{"formula": "crystalline Zr3MoN4 gate on a-HfSiO4, interfacial oxygen 7 nm⁻²", "xc": "r²SCAN with HSE06 band edges", "remark": "a learned potential made the glass; doubtful", "barrier height ΦBp [eV]": 3.948}
{"formula": "AlGaAs2(100) (P-4m2) [zincblende (110)]/AgInS2(110) (I-42d) interface", "xc": "r²SCAN+rVV10", "remark": "not checked against measurements", "valence band lineup (AlGaAs2 measured from AgInS2) [eV]": 0.56, "conduction band lineup (AlGaAs2 measured from AgInS2) [eV]": 1.14}
{"formula": "FeNi3(100) (Pm-3m)/ZrGeO4(001) (I41/a) interface", "xc": "r²SCAN+rVV10", "remark": "this method failed a lab check: work of separation", "interface separation energy [J/m²]": 1.64}
{"formula": "InP1−xSbx (x = 0.375)/InxAl1−xAs (x = 0.6875) heterojunction, strained to In0.875Al0.125As (001)", "xc": "HSE06+SOC", "conduction band lineup (In0.6875Al0.3125As measured from InP0.625Sb0.375) [eV]": -0.044, "valence band lineup (InP0.625Sb0.375 measured from In0.6875Al0.3125As) [eV]": 0.362, "computed band gap Eg of InP0.625Sb0.375 [eV]": 0.529, "computed band gap Eg of In0.6875Al0.3125As [eV]": 0.846}
{"formula": "F-43m BeTe(110) on P-4m2 AlInP2(112) [zincblende (110)]", "xc": "r²SCAN+rVV10 with dielectric-dependent hybrid r²SCAN band edges", "remark": "not checked against measurements", "valence band lineup (BeTe measured from AlInP2) [eV]": 0.36, "conduction band lineup (BeTe measured from AlInP2) [eV]": 0.71}
{"formula": "film of a-Y0.9Hf0.1O1.13N0.28 on GaN", "xc": "r²SCAN with hybrid band edges", "remark": "a learned potential made the glass; this method failed a lab check: barrier for electrons", "conduction band lineup (Y0.9Hf0.1O1.13N0.28 measured from GaN) [eV]": 1.189}
{"formula": "La2O3(110) (Ia-3)/InGaP2(112) (P-4m2) [zincblende (110)] interface", "xc": "r²SCAN+rVV10 with HSE06 band edges", "valence band lineup (La2O3 measured from InGaP2) [eV]": -2.45, "conduction band lineup (La2O3 measured from InGaP2) [eV]": 0.67}
{"formula": "Dy2O3(110) (Ia-3) covered by ZrH2(101) (I4/mmm)", "xc": "r²SCAN+rVV10 with HSE06 band edges", "remark": "this method failed a lab check: a barrier's change between two metals on one substrate; 4f levels left out", "barrier height ΦBn [eV]": 1.51, "barrier height ΦBp [eV]": 3.98}
{"formula": "FeSi gate on a-HfO2", "xc": "r2SCAN", "remark": "a learned potential made the glass; this method failed a lab check: effective work function on HfO₂", "effective work function (EWF) [eV]": 4.167}
{"formula": "Ba2ZnSb2(010) (Ibam)/ZnP2(001) (P43212) interface", "xc": "r²SCAN+rVV10", "interface separation energy [J/m²]": 0.93, "shortest interfacial contact distance [Å]": 2.75, "interfacial dipole energy [eV]": -1.78}
{"formula": "CuPd(110) on a ZrN(001) substrate", "xc": "r²SCAN+rVV10", "work of interfacial separation per unit area [J/m²]": 2.94, "adhesion energy Wad (capped at twice the metal's surface energy) [J/m²]": 2.94, "wetting angle θ [°]": 59, "equilibrium interfacial distance d0 [Å]": 2.37}
{"formula": "CoAl2O4(100) (Fd-3m)/Ge(100) (Fd-3m) interface", "xc": "r²SCAN+rVV10 with HSE06 band edges", "valence band lineup (CoAl2O4 measured from Ge) [eV]": -2.11, "conduction band lineup (CoAl2O4 measured from Ge) [eV]": 2.31}